Experimentally, ZrV2O7 (Pa-3) has an optical gap of 2.05 eV (ceramic, 298 K, UV-vis absorption). With r2SCAN meta-GGA, we obtain for ZrV2O7 (zirconium vanadate) (R-3m) a calculated minimum direct band gap of 2.87 eV.
Calculations on InC2N3 (P-1) with optB86b-vdW yield a decomposition energy (negative if stable) of 318 meV per atom.
Calculations on CuBeSe2 (P-4m2) with DFT (PBEsol) yield an electrical resistivity at 300 K of 33.6 uOhm cm.
In experiments on SrZnSiSe4 (orthorhombic), the band gap is 1.93 eV. Calculations on SrZnSiSe4 (I222) with r2SCAN+rVV10 yield a calculated band-gap energy of 2.38 eV.
In the lab, Mg2SiO4 (Pnma) shows a band gap of 8.7 eV (forsterite, 300 K, normal-incidence specular reflectance). With r2SCAN meta-GGA, we obtain for forsterite (magnesium orthosilicate) a calculated band-gap energy of 5.66 eV.
Calculations on Li4Zn5Si3 (P3m1) with r2SCAN+rVV10 yield a volume of 14.8 Å^3/atom.
Calculations on MgSc2O4 (Fd-3m) with r2SCAN meta-GGA yield a theoretical density of 3.54 g/cm³, a decomposition energy (negative if stable) of 45 meV per atom and a cohesive energy Ec of 6.58 eV per atom.
With r2SCAN meta-GGA, we obtain for La3Rh2P (Cmmm) a magnetization M of 0.00 Bohr magnetons per atom.
Calculations on BaIn (Pm-3m) with DFT (PBE) yield a magnetization M of 0.00 Bohr magnetons per atom.
With r2SCAN+rVV10, we obtain for KRh2P2 (I4/mmm) a formation energy per atom of -0.83 eV per atom.
With r2SCAN meta-GGA, we obtain for Zn4Si4Sb3As5 (P1) a smallest principal value of the conduction-band effective mass tensor of 0.13 mₑ, a largest principal value of the conduction-band effective mass tensor of 0.18 mₑ, an electron effective mass for density of states calculations of 0.14 mₑ, an interband spacing to the next-higher band at the electron band edge of 0.39 eV, a smallest splitting between the lowest and next conduction bands near the conduction band minimum of 0.34 eV and an energy separation between the CBM and the opposite-spin conduction band edge of 0.00 eV.
With r2SCAN meta-GGA, we obtain for PaUCo2 (P2_13) a calculated band-gap energy of 0.00 eV.
Calculations on Si2PF11 (Cm) (element: P) with the Bethe-Salpeter equation for an X-ray absorption spectrum (on r2SCAN's bands) yield a BSE absorption cross-section at the first P K-edge peak of 1.293 Mb.
Calculations on Ti3B4 (Immm) with r2SCAN meta-GGA yield a formation energy per atom of -0.99 eV per atom.
Calculations on Pb2TiGeO6 (I4mm) with HSE06 hybrid DFT yield a formation energy per atom of -1.88 eV per atom.
With DFT (PBEsol), we obtain for Nb4C3 (Pm-3m) an electrical resistivity due to phonon scattering at 300 K along the least resistive direction of 64.13 uOhm cm, a ratio of the largest to the smallest principal resistivity of 1.00, a ρph(77 K) from Ziman's resistivity formula of 11.24 uOhm cm, a temperature coefficient of the phonon-limited resistivity at 300 K of 0.38 % per K, a Drude relaxation time at 300 K of 4.3 fs and a ħω_p (PBEsol) of 4.22 eV.
With r2SCAN+rVV10, we obtain for LaPS4 (I41/acd) a magnetization M of 0.00 Bohr magnetons per atom.
With r2SCAN meta-GGA, we obtain for Ba2Ag3Ge5 (P-4m2) a volume of 23.1 Å^3/atom.
Calculations on CaPtSi (P2_1/c) with r2SCAN, for the best-conducting or the mean polarisation yield a lowest plasmon excitation energy (polarization-averaged or polarized along the best-conducting direction) of 14.53 eV.
Calculations on NbMoSi4 (F222) (wavelength: 1550, thickness: 10) with DFT (PBEsol) yield a minimum plasma frequency over polarization directions of 2.26 eV, an optical reflectance for 1550 nm light of 43 %, a localised surface plasmon Q factor (−ε1/ε2) for 1550 nm light of 0.00, a CIE 1976 lightness (L*) of 78, a color coordinate a* of -2 and a CIE b* of 2.
Calculations on ZrNbS6 (Pm) (wavelength: 633, thickness: 10) with r2SCAN meta-GGA yield a minimum plasma frequency over polarization directions of 0.31 eV, a width of the transparency window above the lowest plasmon of 0.45 eV, an optical reflectance for 633 nm light of 25 %, a localised surface plasmon Q factor (−ε1/ε2) for 633 nm light of 0.00, a CIE 1976 lightness (L*) of 57 and a color coordinate a* of 1.
With r2SCAN+rVV10, we obtain for Na7TaAs4 (Pmn21) a formation energy per atom of -0.62 eV per atom.
With r2SCAN+rVV10, from the Fermi surface, we obtain for Cs3Tl5 (Cmcm) an average plasma frequency of 1.72 eV.
Calculations on ScCo2Si2 (I4/mmm) with r2SCAN meta-GGA yield an integrated solar absorptance A_sol of an optically flat surface of 45 %, a localised surface plasmon Q factor (−ε1/ε2) for 633 nm light of 0.29, an optical reflectance for 633 nm light of 52 %, a light transmittance τv of a layer of thickness 10 nm under daylight illumination of 40 %, a polarization contrast in reflectance at 633 nm of 23 points and a ratio of the two largest principal plasma energies (smaller/larger) of 0.69.